DFT results

With DFT (r2SCAN), we obtain for an O atom (bonded to 1 In, 1 Ga and 1 Zn; 3.85 Å from the defect) at interstitial H (charge -1; as H on metal; nearest metals Zn at 1.8 Å, Zn at 2.0 Å, Ga at 2.0 Å, Ga at 2.8 Å and Zn at 3.1 Å) in InGaZnO4 (amorphous, quench rate = 3 K/ps) (remark: such values missed their lab check; a learned potential made the glass; usually not the lowest form at this charge) a quadrupole coupling C_Q of ¹⁷O of 4.19 MHz and a field-gradient asymmetry η of 0.24.